compound & space group & case & method & remark & result \\
\hline
gas-phase fragmentation of the ZnCl₂⁻ anion to Cl⁻ and neutral ZnCl & - & - & ωB97M-V//ωB97X-D3(BJ) & not checked against measurements & energy change on dissociation at 0 K 1.92 eV \\
rutile GeO2 & P42/mnm & N on O's site, charge +2, spin 1/2, about C1 symmetry, nucleus: Ge with 5 O at 1.76 to 2.18 Å and 1 N at 1.86 Å, 1.86 Å from the atom with the most spin & DD-PBE0 on HSE06 geometries & this charge is never the stable one & spin-up minus spin-down electron count in the atom's Voronoi cell -0.007 electrons \\
MgSiO₃ in the amorphous state & - & reaction Si-O + NH3 → Si-NH2 + H-O of one molecule with one Si-O bond, at one 1.61 Å bond picked as typical, with the attacked Si bonded to 4 O, and the leaving O to 1 Si and 3 Mg at angles of 82°, 99° and 113° to the bond, at the transition state & r2SCAN+rVV10 & a learned potential made the glass; other bonds change too; the attacked bond doesn't fully break & imaginary vibrational frequency with the remaining glass atoms frozen 1299 cm-1; Si···O separation of the attacked centre and the leaving atom 1.72 Å; distance between the attacked Si and the N of the molecule 1.87 Å; separation between the incoming molecule's N and the transferred H 1.38 Å; distance between the leaving-group oxygen and the transferring hydrogen 1.21 Å \\
4H-SiC & P6₃mc, No. 186 & F-on-C substitution paired with a Si-site vacancy (FC–VSi), 4H polytype, charge +1, spin 1, on the hexagonal site of Si and the quasi-cubic site of C, about Cs symmetry, nucleus: F with 2 Si at 1.88 Å, part of the defect, 3.27 Å from the atom with the most spin & r2SCAN on HSE06 geometries & rough, as it's sensitive to the k-mesh; in a test radical the isotropic part was over 25% off the all-electron value & Fermi contact hyperfine constant for ¹⁹F -15.7 MHz; anisotropic hf coupling A_aniso of ¹⁹F (A∥ = A_iso + 2A_aniso) -1.13 MHz \\
individual Ta atom on a free-standing 1H-MoSe₂ membrane with a single-atom Mo vacancy & - & adsorbed state, 80-atom supercell of the sheet & HSE06+rVV10 on r2SCAN+rVV10 geometries & - & ε_HOMO relative to E_vac on the atom's side -5.79 eV; absolute LUMO level on the vacuum scale, atom side -5.36 eV \\
amorphous 5:1:6 indium-gallium-zinc oxide & - & interstitial H (charge 0; as H on metal; nearest metals Zn at 1.8 Å, Zn at 1.8 Å, Zn at 1.8 Å, In at 2.9 Å and Zn at 3.3 Å) & LAK on r2SCAN geometries & not checked against measurements; a learned potential made the glass; the structure isn't a minimum in HSE06; this form is never the stable one in HSE06 & rms EPR linewidth ΔB_rms (whole pattern, In, Ga and H hyperfine structure) 11.2 mT; overall ESR hyperfine broadening from In, Ga and H nuclei (standard deviation σ, single dominant nucleus excluded) 8.4 mT; spin-density participation ratio normalised to a cell of about 160 atoms 0.084 \\
reaction cyclo[CH(SiCl₂)CHCHCHCH]* → cyclo[CH(SiCl)CHCHCHCH]* + Cl* on Si-terminated CoSi₂(111) & - & - & optB88-vdW//rev-vdW-DF2 & the same calculation in rev-vdW-DF2 missed its lab check & ETS − EIS, with the adsorbed reactant as initial state 0.32 eV \\
bare Ru(0001) & - & reaction [CHO2]* + HfCl4 → Cl* + [CHO2]HfCl3* at a full inhibitor layer of HCOOH (bound by HCOOH → CHO2* + ½ H2; 7.6 per nm²), less one molecule per cell,, 1.57 nm² cell, gas at 10 Pa & transition-state theory on r2SCAN+rVV10 & not checked against measurements; with estimated vibrations & Arrhenius activation energy Ea with the adsorbed state as initial state, T = 250 °C 0.36 eV; log10 of the attempt frequency for reaction from the adsorbed state in s⁻¹ at 250 °C 13.1; log10(k/s⁻¹) from the adsorbed state at 250 °C 9.6; log10 of the back-reaction rate constant in s⁻¹ at 250 °C 12.4; log10 of the forward rate per site in s⁻¹ at 250 °C, ignoring the reverse reaction 4.1 \\
splitting of Si(OSiH₃)(OH)₂–CH₃ (a cluster mimicking low-k organosilica) at the Si–C bond by HF under aqueous conditions & - & associative pathway, 3 additional explicit waters, etchant concentration 1 mol/L & DLPNO-CCSD(T)/CBS//B3LYP-D4 plus ωB97M-V/SMD solvation & this method missed its lab check & largest free energy barrier at 25 °C measured from the reactants or any preceding minimum 172.4 kJ mol⁻¹; base-10 logarithm of the per-bond Eyring rate in s⁻¹ at 25 °C and an etchant concentration of 1 mol L⁻¹ -17.4 \\
tetragonal Al₃Zr & - & ZrAl3 prototype, tI16 & PBEsol & not checked against measurements & ρλ along the a axis at constant λ 15.9 ×10⁻¹⁶ Ω m²; resistivity–mean free path product for transport along c, constant-λ approximation 30.5 ×10⁻¹⁶ Ω m²; ρλ averaged over directions at constant λ 19.0 ×10⁻¹⁶ Ω m² \\
C2/m β-Ga₂O₃ as a free-standing (2̄01) film of 6 cation layers & - & clean slab, indexed to a 12.2 × 3.0 × 5.8 Å bulk cell & r2SCAN+rVV10 & not checked against measurements; the k-mesh can miss a band edge & average bulk-based EA of the two surfaces 5.38 eV \\
Si0.5Ge0.5(100)-(2×1), with one H on each dimer atom & - & etch step (*Ge)(*Si)Si(OH)2 + H2O(g) → (*Si)Si(OH)3 + *GeH (H2O breaking the Si-Ge back bond; once the site has reacted with 1 H2O), at the Si that starts bonded to O at 1.64, O at 1.65, Si at 2.36 and Ge at 2.40 Å, whose 2.40 Å bond breaks, 1.22 nm² cell & r2SCAN+rVV10 & one random arrangement of the alloy & ZPE correction to Ea (adsorbed state → TS) -0.01 eV; zero-point energy difference, transition state minus isolated reactants 0.09 eV; ΔZPE for reactant adsorption 0.1 eV; ZPE correction to the reaction energy (separated reactants → product) 0.02 eV \\